Simulation summary

Q: What does MS-PBEl give for HfZr<sub>5</sub>Au<sub>2</sub>N<sub>2</sub> in I4/mmm?
A: The heat of formation is -1.02 eV atom⁻¹.

Q: What does LDA give for CsKNa2Te2 in P-3m1 (remark: doubtful: it includes the strain energy of another functional's geometry)?
A: The heat of formation is -1.00 eV atom⁻¹.

Q: What does HSE06 give for MgInGa<sub>4</sub>O<sub>8</sub> in F-43m (remark: doubtful: it includes the strain energy of another functional's geometry)?
A: The heat of formation is -1.92 eV atom⁻¹.

Task: estimate the PBEsol+D3 result for Li4Mg4Bi3As in P-43m.
Answer: heat of formation -0.54 eV atom⁻¹

Q: What does MACE-MPA-0+D3(BJ) (machine-learned potential) give for TaNbCl<sub>6</sub>Br<sub>2</sub> in C2?
A: The heat of formation is -1.43 eV atom⁻¹.

Task: estimate the r2SCAN+rVV10 result for Ba<sub>2</sub>CaMg<sub>3</sub> in P4/mmm (remark: doubtful: it includes the strain energy of another functional's geometry).
Answer: heat of formation -0.06 eV atom⁻¹

Task: estimate the HSE06 result for KBiSeTe in R3m.
Answer: heat of formation -0.76 eV atom⁻¹

Q: What does r2SCAN give for Ba<sub>4</sub>IrCuZn<sub>2</sub> in P-6m2?
A: The heat of formation is -0.22 eV atom⁻¹.

Task: estimate the LDA result for Zr<sub>4</sub>HF<sub>3</sub> in I-42m (remark: doubtful: it includes the strain energy of another functional's geometry).
Answer: heat of formation -1.78 eV atom⁻¹

Q: What does PET-MAD-S 1.6 (machine-learned potential) give for LuAu4 in I4/m?
A: The heat of formation is -0.60 eV atom⁻¹.

Task: estimate the OFR2 result for NbVMo<sub>2</sub> in Fm-3m (remark: doubtful: it includes the strain energy of another functional's geometry).
Answer: heat of formation -0.10 eV atom⁻¹

Task: estimate the optB88-vdW result for TiPdZn<sub>2</sub> in F-43m (remark: doubtful: it includes the strain energy of another functional's geometry).
Answer: heat of formation -0.38 eV atom⁻¹

Q: What does SOGGA give for V<sub>2</sub>MoRu<sub>3</sub> in P4/mmm (remark: doubtful: it includes the strain energy of another functional's geometry)?
A: The heat of formation is -0.12 eV atom⁻¹.

Task: estimate the r2SCAN result for Hf<sub>4</sub>O<sub>2</sub>N<sub>3</sub> in Cm.
Answer: heat of formation -2.43 eV atom⁻¹

Q: What does PET-OMAD-S (machine-learned potential) give for Y<sub>2</sub>PdCuAl<sub>4</sub> in Amm2?
A: The heat of formation is -0.64 eV atom⁻¹.

Q: What does rVV10 give for Sb<sub>2</sub>STe<sub>2</sub> in Pm?
A: The heat of formation is -0.19 eV atom⁻¹.